Computed values

| formula | symmetry | functional | density of states at the Fermi level [per eV per atom] |
|---|---|---|---|
| AgRaO$_2$ | P4/mmm | r2SCAN | 0.15 |